First-principles data

Formula, Symmetry, Case, Functional, Remark, Formation enthalpy [eV per atom], measured
Nb2CrRh, No. 123, -, PET-OMat-S (machine-learned potential), -, -0.16, -
CrSbS2, No. 12, -, SevenNet-l3i5 (machine-learned potential), -, -0.51, -
beta-SnSe, -, -, rev-vdW-DF2, -, -0.47, "formation enthalpy = -94.5 kJ/mol (β, 298 K)"
Pt2CoAl4, P4/mmm, -, r²SCAN+rVV10, -, -0.88, -
Co2AgSb4, No. 166, -, DFT-HSE06, -, 0.11, -
Ta2Ir3Co3, Pm, -, DFT-PBEsol, -, -0.47, -
V7Ge, No. 200, -, PET-OMat-S (machine-learned potential), -, -0.17, -
MgSmPd4In2, No. 166, -, DFT-PBEsol, -, -0.64, -
YNi7Al4, No. 6, -, DFT-r2SCAN, -, -0.45, -
Y4IrTe3, No. 65, "ordered, space group Imma", DFT-r2SCAN, -, -1.43, -
NiGe, No. 12, -, RPA@r²SCAN, -, -0.12, -
RuMn2Al3, No. 123, -, WC, doubtful: it includes the strain energy of another functional's geometry, -0.35, -
NbCo7, No. 225, -, OFR2, doubtful: it includes the strain energy of another functional's geometry, 0.02, -
MgHg2S3, Cc, -, LAK, doubtful: it includes the strain energy of another functional's geometry, -0.60, -
Hf5In, No. 65, -, vdW-DF-C09, doubtful: it includes the strain energy of another functional's geometry, -0.09, -
KZn2I5, No. 5, -, DFT (LDA), doubtful: it includes the strain energy of another functional's geometry, -1.03, -
Y4SiPTe2, Imma, -, DFT-HSE06, -, -1.50, -
Ni3Ge4, R-3m, -, MACE-MPA-0 (machine-learned potential), -, -0.22, -
HgScAlSe2Te2, C2, -, DFT-HSE06, doubtful: it includes the strain energy of another functional's geometry, -0.85, -
ordered GeSe0.25Te0.75, No. 8, -, PET-OMAD-S (machine-learned potential), -, -0.13, -
Sr2FeNbO6, No. 225, -, DFT-r2SCAN, -, -2.90, -
HfPt2S2Se4, Cm, -, rev-vdW-DF2, -, -0.74, -
Hf2InSi2, Immm, -, DFT-PBEsol, -, -0.47, -
Nb4Mo3Ru, No. 47, -, PET-OMat-S (machine-learned potential), -, -0.16, -